Computed values

With RPBE//r²SCAN+rVV10, we obtain for the reaction O-H* + SiMe3(OEt) → O-SiMe3* + EtOH (first ligand exchange) on hydroxylated monoclinic HfO$_2$($\bar{1}$11) surface with terminal and bridging OH densities of 2.3 and 2.3 nm⁻², respectively (1.31 nm² cell) (remark: not checked against measurements) an adsorption energy before reaction (negative if bound) of 0.49 eV and a reaction energy (from the separated reactants to the separated products, at the best site found) of 0.23 eV.
Calculations on the etch step (*O)3Si(NH2) + H2O(g) → (*O)3Si(OH) + NH3(g) (H2O replacing NH2) on hydroxylated α-cristobalite SiO$_2$(101) (4.9 OH/nm², single silanols) (1.63 nm² cell) with rev-vdW-DF2//r²SCAN+rVV10 (remark: not checked against measurements) yield an adsorption energy before reaction (negative if bound) of -0.70 eV, a reaction energy (from the separated reactants to the separated products) of -0.24 eV, a reaction energy (from the separated reactants to the separated products, at the best site found) of -0.35 eV, a reaction energy (from the separated reactants to the adsorbed products, before desorption) of -0.51 eV and a desorption energy of the gaseous product of 0.27 eV.
Calculations on the etch step *Zr + *OH + HBr(g) → *Zr-Br + H2O(g) (HBr turning OH into H2O) on hydroxylated monoclinic ZrO2(001), with 7.5 bridging OH per nm² (1.07 nm² cell) with r²SCAN+rVV10 (remark: not checked against measurements) yield an adsorption energy before reaction (negative if bound) of -0.41 eV, a reaction energy (from the separated reactants to the separated products) of 0.18 eV, a reaction energy (from the separated reactants to the separated products, at the best site found) of 0.05 eV, a reaction energy (from the separated reactants to the adsorbed products, before desorption) of -1.10 eV and a desorption energy of the gaseous product of 1.28 eV.
With ωB97M-V//r²SCAN+rVV10 with a CCSD(T) cluster correction, we obtain for the reaction H(g) + H* → H2(g) (abstraction by a radical) at a surface Si atom on H-covered Si(001)-2×1, with one C atom just under the site (2.36 nm² cell) (remark: not checked against measurements) an adsorption energy before reaction (negative if bound) of 0.03 eV, a reaction energy (from the separated reactants to the separated products) of -0.95 eV, a reaction energy (from the separated reactants to the adsorbed products, before desorption) of -1.01 eV and a desorption energy of the gaseous product of 0.06 eV.
With r²SCAN+rVV10, we obtain for the reaction AsH3(g) → AsH2* + H* (dissociative adsorption; AsH2 goes to the Ge adatom and H to the Ge rest atom) at an adatom and the nearest rest atom (bare Ge and bare Ge) on clean germanium (111) surface with a 2×2 array of adatoms (1.66 nm² cell) (remark: not checked against measurements) an adsorption energy before reaction (negative if bound) of -0.28 eV and a reaction energy (from the separated reactants to the product) of -1.14 eV.
Calculations on the ligand transfer F* + Hhfac → hfac* + HF, which hands hfac to a top Hf atom (originally bonded to 6 F) on HfF4(-111) (1.78 nm² cell) with HSE06-D3(BJ)//r²SCAN+rVV10 (remark: not checked against measurements) yield an adsorption energy before reaction (negative if bound) of -0.93 eV, a reaction energy (from the separated reactants to the separated products) of -0.52 eV, a reaction energy (from the separated reactants to the adsorbed products, before desorption) of -0.93 eV and a desorption energy of the gaseous product of 0.41 eV.
Calculations on the reaction H2Se(g) → SeH* + H* (dissociative adsorption) at the two atoms of one dimer (bare Si and bare Si) on otherwise Cl-saturated Si(001)(2×1) (2.36 nm² cell) with HSE06-D3(BJ)//r²SCAN+rVV10 with a ωB97M-V cluster correction (remark: not checked against measurements) yield an adsorption energy before reaction (negative if bound) of -1.27 eV and a reaction energy (from the separated reactants to the product) of -2.99 eV.
Calculations on the ligand transfer O* + SOCl2 → O-SOCl* + Cl*, which hands Cl to a top Y atom (originally bonded to 5 O) on bare bixbyite-type Y$_2$O$_3$(111) (1.94 nm² cell) with ωB97M-V//r²SCAN+rVV10 (remark: not checked against measurements) yield an adsorption energy before reaction (negative if bound) of -1.23 eV and a reaction energy (from the separated reactants to the product) of -2.14 eV.
With HSE06-D3(BJ)//r²SCAN+rVV10, we obtain for the reaction Si3H8(g) + H* → SiH3* + Si2H6(g) (exchange with a surface group; the molecule's Si atom gives one of its own H atoms to the leaving group, and takes the surface's) at a surface Si atom on H-covered Si(001)-2×1, with one P atom just under the site (2.36 nm² cell) (remark: not checked against measurements; its electronic state is in doubt) an adsorption energy before reaction (negative if bound) of -0.67 eV.
Calculations on the etch step HF(g) → F (on 1 Al) + H (on 1 O) (HF splitting its H-F bond, starting over Al and O) on amorphous Al2O3 with 7.2 OH per nm² (1.11 nm² cell) with RPBE//r²SCAN+rVV10 (remark: not checked against measurements; one patch of a glass that a learned potential made; the surface is metastable, as it has a lower form) yield an adsorption energy before reaction (negative if bound) of -0.62 eV, a reaction energy (from the separated reactants to the product) of -0.60 eV and an energy of the same dissociation (from the separated reactants to its lowest product found, which may be bonded otherwise than in the equation) of -0.96 eV.
With ωB97M-V//r²SCAN+rVV10, we obtain for the reaction O-H* + TaCl5 → O-TaCl4* + HCl (first ligand exchange) on OH-terminated amorphous Ta$_2$O$_5$ (4.7 OH/nm²) (1.27 nm² cell) (remark: not checked against measurements; one patch of a glass that a learned potential made; other bonds change too) an adsorption energy before reaction (negative if bound) of -2.61 eV, a reaction energy (from the separated reactants to the separated products) of -1.61 eV, a reaction energy (from the separated reactants to the adsorbed products, before desorption) of -2.04 eV and a desorption energy of the gaseous product of 0.43 eV.
Calculations on the reaction N-SiH2Cl* + H → N-SiHCl* + H2 (hydrogen abstraction by a radical; following N-H* + SiH2Cl2 → N-SiH2Cl* + HCl; the grafted Si is bonded to one NH of the surface) on β-Si3N4(0001) with 6.0 NH2 and 6.0 NH per nm² (1.50 nm² cell) with ωB97M-V//r²SCAN+rVV10 (remark: not checked against measurements) yield an adsorption energy before reaction (negative if bound) of 0.06 eV, a reaction energy (from the separated reactants to the separated products) of -0.45 eV, a reaction energy (from the separated reactants to the adsorbed products, before desorption) of -0.51 eV and a desorption energy of the gaseous product of 0.06 eV.
Calculations on the etch step (*Ge)(*GeH)(*Si)Si(OH) + HF(g) → (*GeH)(*Si)SiF(OH) + *GeH (HF breaking the Si-Ge back bond) on Si$_{0.5}$Ge$_{0.5}$(100) surface with OH on the Si atom and H on the Ge atom of every dimer, on alternating sides of the dimer row (at the Si that starts bonded to O at 1.66, Si at 2.36, Ge at 2.39 and Ge at 2.47 Å, whose 2.39 Å bond breaks, 1.22 nm² cell) with RPBE//r²SCAN+rVV10 (remark: not checked against measurements; one random arrangement of the alloy) yield an adsorption energy before reaction (negative if bound) of -0.32 eV and a reaction energy (from the separated reactants to the product) of -0.19 eV.
Calculations on the ligand transfer Cl* + Hacac → acac* + HCl, which hands acac to a top Mg atom (originally bonded to 5 Cl) on MgCl$_2$(10$\bar{1}$4) (1.56 nm² cell) with ωB97M-V//r²SCAN+rVV10 (remark: not checked against measurements) yield an adsorption energy before reaction (negative if bound) of -1.37 eV, a reaction energy (from the separated reactants to the separated products) of -0.23 eV and a reaction energy (from the separated reactants to the adsorbed products, before desorption) of 0.17 eV.
Calculations on the etch step NF3(g) → F (on 1 Ti) + F (on 2 Ti) + NF (on 1 O), which frees NOF (NF3 breaking its N-F bond) on pristine (101) facet of anatase TiO$_2$ (1.16 nm² cell) with ωB97M-V//r²SCAN+rVV10 (remark: not checked against measurements) yield an adsorption energy before reaction (negative if bound) of -0.43 eV and a reaction energy (from the separated reactants to the product) of -3.88 eV.
Calculations on the reaction HCl(g) → Cl* + H* (dissociative adsorption; Cl goes to the Ga adatom and H to the Ga rest atom) at an adatom and the nearest rest atom (bare Ga and bare Ga) on clean GaN(0001)-(2×2) with Ga adatoms (1.05 nm² cell) with rev-vdW-DF2//r²SCAN+rVV10 (remark: not checked against measurements) yield an adsorption energy before reaction (negative if bound) of -0.19 eV and a reaction energy (from the separated reactants to the product) of -1.83 eV.
Calculations on the reaction SiH4(g) + H* → SiH3* + H2(g) (exchange with a surface group; the molecule's Si atom gives one of its own H atoms to the leaving group, and takes the surface's) at a surface Si atom on Si$_{0.75}$Ge$_{0.25}$(001)-2×1 with H surface coverage, in-plane lattice constant fixed to that of Si (ε = −1.0%) (2.36 nm² cell) with rev-vdW-DF2//r²SCAN+rVV10 (remark: not checked against measurements; one random arrangement of the alloy) yield an adsorption energy before reaction (negative if bound) of -0.20 eV, a reaction energy (from the separated reactants to the separated products) of -0.21 eV, a reaction energy (from the separated reactants to the adsorbed products, before desorption) of -0.25 eV and a desorption energy of the gaseous product of 0.03 eV.
Calculations on the reaction GeH4(g) → GeH3* + H* (dissociative adsorption; GeH3 goes to the Ge atom and H to the Sn atom) at the two atoms of one dimer (bare Ge and bare Sn) on otherwise H-covered Ge(001)-2×1 (2.56 nm² cell) with RPBE//r²SCAN+rVV10 (remark: not checked against measurements) yield an adsorption energy before reaction (negative if bound) of 0.21 eV and a reaction energy (from the separated reactants to the product, at the best site found) of -0.89 eV.
Calculations on the etch step *Mg + *OH + HF(g) → *Mg-F + H2O(g) (HF turning OH into H2O; once the site has reacted with 1 HF) on MgO(100) (clean surface) (1.41 nm² cell) with r²SCAN+rVV10 (remark: not checked against measurements) yield an adsorption energy before reaction (negative if bound) of -1.33 eV and a reaction energy (from the separated reactants to the separated products) of -0.34 eV.
Calculations on the reaction OH* + aniline → NHPh* + H2O (surface group's replacement) on hydroxylated wurtzite ZnO(0001), with 5.6 bridging OH per nm² (1.08 nm² cell) with HSE06-D3(BJ)//r²SCAN+rVV10 (remark: not checked against measurements; a more strongly bound state lies off this path; the polar slab has an unscreened field) yield an adsorption energy before reaction (negative if bound) of -1.71 eV.
Calculations on the reaction H2(g) + CH3* → H* + CH4(g) (exchange with a surface group; the molecule's H atom bonds to the surface group's C atom, and the rest of the molecule stays on the surface) at a surface Ga atom on otherwise clean GaAs(001)-c(4×4)α (a neighbouring As bears H, the dimer is the middle one of its block, 1.28 nm² cell) with RPBE//r²SCAN+rVV10 (remark: not checked against measurements) yield an adsorption energy before reaction (negative if bound) of -0.01 eV, a reaction energy (from the separated reactants to the separated products) of -0.41 eV, a reaction energy (from the separated reactants to the adsorbed products, before desorption) of -0.33 eV and a desorption energy of the gaseous product of -0.08 eV.
Calculations on the reaction GaH(g) + NH2* → NH(GaH2)* (insertion in a surface bond) at a surface Al atom on H-terminated AlN(0001) apart from the reaction site (H on three top atoms in four, a neighbouring Al bears H, 1.00 nm² cell) with HSE06-D3(BJ)//r²SCAN+rVV10 (remark: not checked against measurements; the surface rearranged as it relaxed) yield an adsorption energy before reaction (negative if bound) of -2.84 eV and a reaction energy (from the separated reactants to the product) of -2.19 eV.
With RPBE//r²SCAN+rVV10, we obtain for the etch step SF6(g) → F (on 2 Cu) + F (on 3 Cu) + SF4 (on 1 Cu), where the SF4 is held only through its F, with no bond from its S to the surface (SF6 breaking its S-F bond) on bare copper (111) facet (0.88 nm² cell) (remark: not checked against measurements) an adsorption energy before reaction (negative if bound) of 0.18 eV and a reaction energy (from the separated reactants to the product) of -1.07 eV.